## monoclinic HfO₂, Sr–C defect pair (Sr_Hf–C_O), charge -2, on the O site with 3 Hf at 2.04 to 2.14 Å, atom: Sr with 6 O at 2.28 to 2.65 Å and 1 C at 2.63 Å, part of the defect
HSE06 ΔSCF on r²SCAN geometries results
remark: such values missed their lab check, which had only other elements
Sr 3d BE shift referenced to the strontium-on-hafnium defect with charge -2: 0.84 eV